Simulation summary

DFT (r2SCAN) gives orthorhombic K<sub>2</sub>Li<sub>2</sub>TiSe<sub>4</sub> (space group Ibam) a theoretical density of 3.20 g cm⁻³, an E<sub>hull</sub> (compound itself excluded from the hull) of -18 meV per atom and a cohesive energy of 3.65 eV/atom.
r²SCAN+rVV10 gives tetragonal BaZnAsF (space group P4/nmm) a theoretical density of 5.85 g cm⁻³, an E<sub>hull</sub> (compound itself excluded from the hull) of -30 meV per atom and a cohesive energy of 4.11 eV/atom.
DFT (r2SCAN) gives orthorhombic CHAsO (space group Pmn2<sub>1</sub>) a theoretical density of 4.10 g cm⁻³, an E<sub>hull</sub> (compound itself excluded from the hull) of 561 meV per atom and a cohesive energy of 4.00 eV/atom.
DFT (r2SCAN) gives CsTa(BO3)2 (space group R-3m) a theoretical density of 5.01 g cm⁻³, an E<sub>hull</sub> (compound itself excluded from the hull) of 19 meV per atom and a cohesive energy of 6.58 eV/atom.
DFT-PBEsol gives tetragonal CsK<sub>2</sub>Au<sub>2</sub> (space group I4/mmm) a theoretical density of 5.38 g cm⁻³ and a DOS at the Fermi level of 0.34 per eV per atom.
r²SCAN+rVV10 predicts that MoO2Cl2·H2O (space group Pmn21) has a theoretical density of 3.00 g cm⁻³, an E<sub>hull</sub> (compound itself excluded from the hull) of -5 meV per atom and a cohesive energy of 4.18 eV/atom.
DFT (r2SCAN) predicts that trigonal Li<sub>2</sub>PbSe<sub>2</sub> (space group P-3m1) has a theoretical density of 5.50 g cm⁻³, an E<sub>hull</sub> (compound itself excluded from the hull) of 25 meV per atom and a cohesive energy of 3.31 eV/atom.
DFT (r2SCAN) predicts that Zr13Ni3Cu17Al (space group P1) has a theoretical density of 7.68 g cm⁻³, an E<sub>hull</sub> (compound itself excluded from the hull) of 25 meV per atom, a cohesive energy of 4.87 eV/atom and a DOS at the Fermi level of 0.73 per eV per atom.
DFT (r2SCAN) predicts that tetragonal La<sub>2</sub>Au<sub>2</sub>In (space group P4/mbm) has a theoretical density of 9.77 g cm⁻³, an E<sub>hull</sub> (compound itself excluded from the hull) of -19 meV per atom, a cohesive energy of 4.32 eV/atom and a DOS at the Fermi level of 0.68 per eV per atom.
r²SCAN+rVV10 gives ThBeSi (space group P-6m2) a theoretical density of 7.83 g cm⁻³, an E<sub>hull</sub> (compound itself excluded from the hull) of 10 meV per atom, a cohesive energy of 5.70 eV/atom and a DOS at the Fermi level of 0.16 per eV per atom.
DFT (r2SCAN) predicts that tetragonal NbBeZnB<sub>2</sub> (space group I-4m2) has a theoretical density of 6.39 g cm⁻³, a cohesive energy of 5.02 eV/atom and a DOS at the Fermi level of 0.322 per eV per atom.
r²SCAN+rVV10 predicts that trigonal Hg<sub>2</sub>AuSbF<sub>6</sub> (space group P312) has a theoretical density of 8.96 g cm⁻³, a cohesive energy of 3.13 eV/atom and a DOS at the Fermi level of 0.07 per eV per atom.
r²SCAN+rVV10 gives monoclinic CaCH (space group C2/m) a theoretical density of 2.03 g cm⁻³, an E<sub>hull</sub> (compound itself excluded from the hull) of 74 meV per atom and a cohesive energy of 4.48 eV/atom.
DFT (r2SCAN) predicts that half-Heusler NbRuSb (space group F-43m) has a theoretical density of 8.96 g cm⁻³ and a cohesive energy of 5.62 eV/atom.
DFT (r2SCAN) predicts that hexagonal LiRh<sub>6</sub>Be<sub>3</sub>Si (space group P-6m2) has a theoretical density of 8.01 g cm⁻³, a cohesive energy of 4.88 eV/atom and a DOS at the Fermi level of 0.709 per eV per atom.
r²SCAN+rVV10 predicts that monoclinic NaSbSe<sub>2</sub> (space group Pc) has a theoretical density of 4.61 g cm⁻³, an E<sub>hull</sub> (compound itself excluded from the hull) of 17 meV per atom and a cohesive energy of 3.07 eV/atom. When NaSbSe2 (β, NaCl type, high-temperature modification, Fm-3m) is measured, the density is 4.68 g/cm³ (directly measured, not X-ray density).